| Compound | Space group | Functional | Result |
|---|---|---|---|
| VS₃O₉ | Cc | r2SCAN+U | average Bader volume per V atom 9.5 Å³; average Bader volume per S atom 7.3 Å³; average Bader volume per O atom 15.9 Å³ |
| MgNi₄Zn | F4̄3m | r²SCAN | Ni 3d PDOS per atom integrated over occupied states 9.0; occupied Ni 3d band center relative to the Fermi level -1.94 eV; Zn 3d PDOS per atom integrated over occupied states 10; occupied Zn 3d band center relative to the Fermi level -7.36 eV |
| C₁₁H₉F₂NO₂ | P1̄ | r2SCAN + spin-orbit coupling | r²SCAN bandgap including SOC 2.79 eV |
| Sc₆PdCu₅ | Cmmm | r²SCAN | imaginary dielectric function ε2 (interband only) at 3 eV 7.3; imaginary dielectric function ε2 (interband only) at 5 eV 8.4 |
| Ba2Sr2Ga3 | C2/m | r²SCAN | real part ε1 of the complex permittivity for 633 nm light -5.3; ε″(633 nm) 13 |
| Ba2Pd5As4 | Fmmm | r²SCAN | real part ε1 of the complex permittivity for 633 nm light -0.09; ε″(633 nm) 13 |
| TlPuCl₅ | C2/c | r2SCAN+U | average Bader volume per Tl atom 33.5 Å³; average Bader volume per Pu atom 18.3 Å³; average Bader volume per Cl atom 34.2 Å³ |
| Zr₇Pd₃ | P6₃mc | r²SCAN | reflectivity for light of wavelength 450 nm 54 %; reflectivity for light of wavelength 550 nm 55 %; reflectivity for light of wavelength 633 nm 59 %; reflectivity for light of wavelength 650 nm 60 % |